CdCu2ZnO4 (P-42m) | DFT-r2SCAN | shear modulus (Hill average): 41.13 GPa | Young's modulus (Hill average): 111.3 GPa | highest zone-centre vibration of the computed cell: 569.4 cm⁻¹ | largest spin moment on one atom: 0.653 μB | Poisson's ratio (Hill average): 0.353 | longitudinal speed of sound in a polycrystal: 5.224 km/s
AgRhSe₂ (R3̄m, No. 166) | PET-OMAD-S (machine-learned potential) | shear modulus (Hill average): 8.98 GPa | Young's modulus (Hill average): 26.00 GPa | elastic constant C11: 108.0 GPa | elastic constant C12: 72.65 GPa | elastic constant C13: 73.33 GPa | elastic constant C33: 95.66 GPa
TiNbGe (Pmm2, No. 25) | SevenNet-0 (machine-learned potential) | shear modulus (Hill average): 47.98 GPa | Young's modulus (Hill average): 131.5 GPa | Poisson's ratio (Hill average): 0.370 | longitudinal speed of sound in a polycrystal: 5.785 km/s | transverse speed of sound in a polycrystal: 2.624 km/s | elastic Debye temperature: 342.9 K
HgGaBr (P3m1, No. 156) | rev-vdW-DF2 | shear modulus (Hill average): 6.28 GPa | Young's modulus (Hill average): 16.67 GPa | elastic constant C11: 28.17 GPa | elastic constant C12: 12.19 GPa | elastic constant C13: 13.15 GPa
Ti3Cu (Pm-3n) | EAM (force field) | shear modulus (Hill average): 26.42 GPa | Young's modulus (Hill average): 72.59 GPa | elastic constant C11: 210.4 GPa | elastic constant C12: 38.64 GPa | elastic constant C44: 8.54 GPa | Poisson's ratio (Hill average): 0.374
SrVNO₂ (P4mm, No. 99) | PET-OMAD-S (machine-learned potential) | shear modulus (Hill average): 60.53 GPa | Young's modulus (Hill average): 151.6 GPa | highest zone-centre vibration of the computed cell: 992.0 cm⁻¹ | Poisson's ratio (Hill average): 0.252
Li2BaSrSb2 (P-3m1) | SevenNet-l3i5 (machine-learned potential) | shear modulus (Hill average): 16.63 GPa | Young's modulus (Hill average): 42.80 GPa | elastic constant C11: 62.39 GPa | elastic constant C12: 20.83 GPa | elastic constant C13: 24.69 GPa | elastic constant C33: 40.87 GPa
SrVAsO₆ (P312, No. 149) | DFT-PBEsol | shear modulus (Hill average): 46.17 GPa | Young's modulus (Hill average): 121.8 GPa | elastic constant C11: 240.3 GPa | elastic constant C12: 126.5 GPa | elastic constant C13: 57.71 GPa
Ru7Ir (Cmm2) | PET-MAD-S 1.6 (machine-learned potential) | shear modulus (Hill average): 155.1 GPa | Young's modulus (Hill average): 389.4 GPa | Poisson's ratio (Hill average): 0.256 | longitudinal speed of sound in a polycrystal: 5.866 km/s | transverse speed of sound in a polycrystal: 3.362 km/s | elastic Debye temperature: 465.7 K
ZrTa3O6 (R-3) | SevenNet-0 (machine-learned potential) | shear modulus (Hill average): 40.40 GPa | Young's modulus (Hill average): 108.3 GPa | elastic constant C11: 171.0 GPa | elastic constant C12: 99.11 GPa | elastic constant C13: 80.25 GPa | elastic constant C33: 158.2 GPa
VWSi₂C₄ (P3m1, No. 156) | PET-OMAD-S (machine-learned potential) | shear modulus (Hill average): 75.95 GPa | Young's modulus (Hill average): 204.2 GPa | elastic constant C11: 345.8 GPa | elastic constant C12: 133.7 GPa | elastic constant C13: 151.6 GPa | elastic constant C33: 418.4 GPa
YTi₅Al₄ (P4/mmm, No. 123) | PET-OMat-S (machine-learned potential) | shear modulus (Hill average): 51.20 GPa | Young's modulus (Hill average): 129.9 GPa | elastic constant C11: 151.3 GPa | elastic constant C12: 57.87 GPa | elastic constant C13: 72.91 GPa | elastic constant C33: 132.6 GPa
ordered Ba₀.₅Sr₀.₅AgGa₃ (Amm2, No. 38) | MACE-MPA-0 (machine-learned potential) | shear modulus (Hill average): 21.76 GPa | Young's modulus (Hill average): 56.09 GPa | highest zone-centre vibration of the computed cell: 171.6 cm⁻¹ | energy of mixing from BaAgGa3 and SrAgGa3 in the I4mm structure: 1.993 meV/atom | Poisson's ratio (Hill average): 0.289 | longitudinal speed of sound in a polycrystal: 3.430 km/s
Y₆NbO₁₂ (R3̄, No. 148) | MACE-MPA-0 (machine-learned potential) | shear modulus (Hill average): 63.43 GPa | Young's modulus (Hill average): 165.7 GPa | elastic constant C11: 226.1 GPa | elastic constant C12: 107.3 GPa | elastic constant C13: 90.90 GPa | elastic constant C33: 252.0 GPa
La₄GePTe₂ (P2/m, No. 10) | PET-OMat-S (machine-learned potential) | shear modulus (Hill average): 31.64 GPa | Young's modulus (Hill average): 80.07 GPa | Poisson's ratio (Hill average): 0.265 | longitudinal speed of sound in a polycrystal: 4.068 km/s | transverse speed of sound in a polycrystal: 2.299 km/s | elastic Debye temperature: 240.5 K
ordered In₀.₅Ga₀.₅As₀.₂₅P₀.₅Sb₀.₂₅ (P2, No. 3) | PET-OMat-S (machine-learned potential) | shear modulus (Hill average): 30.73 GPa | Young's modulus (Hill average): 77.53 GPa | highest zone-centre vibration of the computed cell: 292.8 cm⁻¹ | energy of mixing from In2Ga2P3Sb and In2Ga2As3Sb in the Cmm2 structure: 2.668 meV/atom | Poisson's ratio (Hill average): 0.261 | Vickers hardness (empirical estimate): 4.641 GPa
Sn₃Ge₂Si (P3m1, No. 156) | PET-OMat-S (machine-learned potential) | shear modulus (Hill average): 29.69 GPa | Young's modulus (Hill average): 73.53 GPa | elastic constant C11: 91.60 GPa | elastic constant C12: 27.61 GPa | elastic constant C13: 21.59 GPa | elastic constant C33: 96.96 GPa
ordered Hg₀.₂Zn₀.₈S₀.₂Te₀.₈ (R3m, No. 160) | PET-MAD-S 1.6 (machine-learned potential) | shear modulus (Hill average): 21.44 GPa | Young's modulus (Hill average): 55.99 GPa | elastic constant C11: 77.64 GPa | elastic constant C12: 31.23 GPa | elastic constant C13: 30.37 GPa | elastic constant C33: 93.94 GPa
MgTiIr2 (Fm-3m) | PET-OMAD-S (machine-learned potential) | shear modulus (Hill average): 106.4 GPa | Young's modulus (Hill average): 271.8 GPa | elastic constant C11: 315.3 GPa | elastic constant C12: 147.1 GPa | elastic constant C44: 124.6 GPa | Poisson's ratio (Hill average): 0.277
Hf₂NbAg (P4/mmm, No. 123) | PET-MAD-S 1.6 (machine-learned potential) | shear modulus (Hill average): 37.86 GPa | Young's modulus (Hill average): 102.1 GPa | elastic constant C11: 136.5 GPa | elastic constant C12: 114.8 GPa | elastic constant C13: 92.70 GPa | elastic constant C33: 137.3 GPa
LiBaAs (P6₃/mmc, No. 194) | PET-MAD-S 1.6 (machine-learned potential) | shear modulus (Hill average): 29.85 GPa | Young's modulus (Hill average): 70.77 GPa | elastic constant C11: 82.08 GPa | elastic constant C12: 15.29 GPa | elastic constant C13: 19.48 GPa | elastic constant C33: 65.82 GPa
ZnCd₂Al₃Bi₃Se₃ (Cm, No. 8) | SevenNet-0 (machine-learned potential) | shear modulus (Hill average): 11.67 GPa | Young's modulus (Hill average): 31.84 GPa | Poisson's ratio (Hill average): 0.364 | longitudinal speed of sound in a polycrystal: 3.120 km/s | transverse speed of sound in a polycrystal: 1.443 km/s | elastic Debye temperature: 154.9 K
Ba₃VSe₅ (I4/mcm, No. 140) | DFT-PBEsol | shear modulus (Hill average): 20.64 GPa | Young's modulus (Hill average): 52.37 GPa | elastic constant C11: 52.12 GPa | elastic constant C12: 26.33 GPa | elastic constant C13: 29.94 GPa | elastic constant C33: 65.51 GPa
Rh₄Pt (I4/m, No. 87) | MACE-MPA-0 (machine-learned potential) | shear modulus (Hill average): 132.8 GPa | Young's modulus (Hill average): 343.8 GPa | elastic constant C11: 429.7 GPa | elastic constant C12: 189.1 GPa | elastic constant C13: 215.8 GPa | elastic constant C33: 407.8 GPa
4H-silicon carbide, at 7.5 GPa | DFT-r2SCAN | shear modulus (Hill average): 210.2 GPa | Young's modulus (Hill average): 495.2 GPa | elastic constant C11: 567.5 GPa | elastic constant C12: 135.4 GPa | elastic constant C13: 68.75 GPa [experiment: SiC (hexagonal (4H, 6H), P63mc) at ambient pressure: C11 = 502 GPa (single crystal, one value given for both 4H and 6H), C12 = 95 GPa (single crystal, one value given for both 4H and 6H), C13 = 56 GPa (single crystal, one value given for both 4H and 6H); SiC (mixed 4H and 6H, P63mc) at ambient pressure: Young's modulus = 440 GPa (ceramic, 1 wt% C added, 0.22 wt% O in powder, mainly 6H); SiC (α, P63mc) at ambient pressure: shear modulus = 177 GPa (ceramic, sintered)]
YScCS (P6̄m2, No. 187) | PET-OMAD-S (machine-learned potential) | shear modulus (Hill average): 81.00 GPa | Young's modulus (Hill average): 196.7 GPa | elastic constant C11: 213.1 GPa | elastic constant C12: 63.81 GPa | elastic constant C13: 60.99 GPa | elastic constant C33: 236.2 GPa
MgHg₂Te₃ (I4̄m2, No. 119) | PET-MAD-S 1.6 (machine-learned potential) | shear modulus (Hill average): 10.15 GPa | Young's modulus (Hill average): 27.96 GPa | elastic constant C11: 55.76 GPa | elastic constant C12: 22.89 GPa | elastic constant C13: 34.89 GPa | elastic constant C33: 45.01 GPa
ordered BaS₀.₂Se₀.₈ (Immm, No. 71) | PET-OMAD-S (machine-learned potential) | shear modulus (Hill average): 21.09 GPa | Young's modulus (Hill average): 53.69 GPa | Poisson's ratio (Hill average): 0.273 | longitudinal speed of sound in a polycrystal: 3.689 km/s | transverse speed of sound in a polycrystal: 2.062 km/s | elastic Debye temperature: 209.6 K
ordered TiPtSi₀.₅Ge₀.₅ (P4̄m2, No. 115) | PET-OMAD-S (machine-learned potential) | shear modulus (Hill average): 63.81 GPa | Young's modulus (Hill average): 169.4 GPa | highest zone-centre vibration of the computed cell: 361.0 cm⁻¹ | energy of mixing from TiPtGe and TiPtSi in the F-43m structure: -0.795 meV/atom | Poisson's ratio (Hill average): 0.328 | longitudinal speed of sound in a polycrystal: 5.095 km/s
TiRhAs (F-43m) | PET-OMat-S (machine-learned potential) | shear modulus (Hill average): 47.18 GPa | Young's modulus (Hill average): 126.8 GPa | elastic constant C11: 175.8 GPa | elastic constant C12: 115.8 GPa | elastic constant C44: 63.89 GPa | Poisson's ratio (Hill average): 0.344
Ba₂CaTe₃ (P3̄m1, No. 164) | SevenNet-l3i5 (machine-learned potential) | shear modulus (Hill average): 13.83 GPa | Young's modulus (Hill average): 35.97 GPa | elastic constant C11: 50.34 GPa | elastic constant C12: 20.89 GPa | elastic constant C13: 22.09 GPa | elastic constant C33: 40.66 GPa
ZnCd2HgS3Se (Pm) | Stillinger-Weber (force field) | shear modulus (Hill average): 33.66 GPa | Young's modulus (Hill average): 86.42 GPa | highest zone-centre vibration of the computed cell: 414.4 cm⁻¹ | energy of mixing from Cd3HgS3Se and Zn3HgS3Se in the Amm2 structure: 13.41 meV/atom | Poisson's ratio (Hill average): 0.284 | longitudinal speed of sound in a polycrystal: 4.426 km/s